crystal & case & method & remark & ΔH_298 with respect to the isolated reactants [kJ mol⁻¹] \\
\hline
reactant complex of the gas-phase reaction HfCp2Cl2 + cyclo[OSiH2OSiH2] → Hf(OSiH2OSiH2(cyclo[CHCHCHCHCH]))CpCl2 & singlet; second reactant: a molecular model of a siloxane ring of two Si; surface modeled: silica & PBE0-D3(BJ)//ωB97X-D3(BJ) & not checked against measurements & -50.0 \\
reactant complex of the gas-phase abstraction Rh(MeCp)(chd) + CH3 → Rh(cyclo[CH2CHCHCHCHCH])(MeCp) + CH4 & doublet; chd: 1,3-cyclohexadiene & r2SCAN-D4//ωB97X-D3(BJ) & not checked against measurements & -24.6 \\
reactant complex of the gas-phase reaction Ru(C2H5)Cp(CO)2 + Si(OH)(OSiH3)3 → Ru(OSi(OSiH3)3)Cp(CO)2 + C2H6 & singlet; second reactant: a molecular model of a lone silanol; surface modeled: silica & PW6B95-D3(BJ)//ωB97X-D3(BJ) & not checked against measurements & -31.3 \\
the reactant complex of the gas-phase oxidative addition RhCl3 + SiHCl3 → RhH(SiCl3)Cl3 & singlet & r2SCAN-D4//ωB97X-D3(BJ) & not checked against measurements; a ground state's spin is unsure & -55.1 \\
reactant complex of the gas-phase abstraction Ir(acac)(cod) + CH3 → Ir(CH3C(O)CHC(CH2)O)(cod) + CH4 & doublet; acac: acetylacetonate, cod: 1,5-cyclooctadiene & ωB97M-V//ωB97X-D3(BJ) & not checked against measurements & -75.9 \\
product-complex minimum on the gas-phase potential energy surface for the protolysis ReF6 + H2O2 → Re(OOH)F5 + HF & spin doublet & ωB97M-V//ωB97X-D3(BJ) & not checked against measurements; strong spin-orbit coupling is left out & -62.6 \\
reactant complex of the gas-phase abstraction Ta((CH3)3CN)(N(CH3)2)3 + OH → Ta((CH3)3CN)(CH3NCH2)(N(CH3)2)2 + H2O & multiplicity: doublet & r2SCAN-D4//ωB97X-D3(BJ) & not checked against measurements & -227.5 \\
reactant complex of the gas-phase abstraction Rh(MeCp)(chd) + NH2 → Rh(cyclo[C(CH2)CHCHCHCH])(chd) + NH3 & doublet; chd: 1,3-cyclohexadiene & PW6B95-D3(BJ)//ωB97X-D3(BJ) & not checked against measurements & 0.0 \\
reactant complex of the gas-phase ligand exchange Ti(N(CH3)2)3Cp + AlCl3 → Ti(N(CH3)2)3Cl + AlCpCl2 & S = 0 & PW6B95-D3(BJ)//ωB97X-D3(BJ) & not checked against measurements & -183.1 \\
initial complex formed between Ti(CH$_3$O)$_2$F$_2$ and CH$_3$OH in the gas phase before protolytic cleavage to Ti(CH$_3$O)$_3$F and HF & S = 0 & PBE0-D3(BJ)//ωB97X-D3(BJ) & not checked against measurements & -39.9 \\
initial complex formed between Al(NH$_2$)Cl$_2$ and NH$_3$ in the gas phase before protolytic cleavage to Al(NH$_2$)$_2$Cl and HCl & S = 0 & PBE0-D3(BJ)//ωB97X-D3(BJ) & not checked against measurements & -131.0 \\
ligand-transfer intermediate in the gas-phase reaction WHCl$_4$ + BH$_3$ → WH$_2$Cl$_3$ + BH$_2$Cl & doublet, with both the old and the new bonds, off the path & ωB97M-V//ωB97X-D3(BJ) (ωB97X-V for some structures) & not checked against measurements; strong spin-orbit coupling is left out & -85.2 \\
reactant complex of the gas-phase ligand exchange Rh(EtCp)(chd) + Al(CH3)3 → Rh(CH3)(chd) + Al(EtCp)(CH3)2 & singlet; chd: 1,3-cyclohexadiene & r2SCAN-D4//ωB97X-D3(BJ) & not checked against measurements & -24.1 \\
product complex of the gas-phase ligand exchange Hf(N(CH3)2)4 + AlCl3 → Hf(N(CH3)2)3Cl + Al(N(CH3)2)Cl2 & S = 0 & PW6B95-D3(BJ)//ωB97X-D3(BJ) & not checked against measurements & -271.3 \\
ligand-transfer intermediate in the gas-phase reaction IrCl(CO)$_3$ + SiH(CH$_3$)$_3$ → IrH(CO)$_3$ + SiCl(CH$_3$)$_3$ & singlet, Ir–Cl not yet broken, Ir–H already formed, no other reacting bond present & ωB97M-V//ωB97X-D3(BJ) & not checked against measurements & -68.7 \\
the reactant complex of the gas-phase ligand exchange Sc(Me-amd)Cp2 + AlH3 → ScH(Me-amd)Cp + AlH2Cp & singlet; Me-amd: N,N'-dimethylacetamidinate & PW6B95-D3(BJ)//ωB97X-D3(BJ) & not checked against measurements & -159.7 \\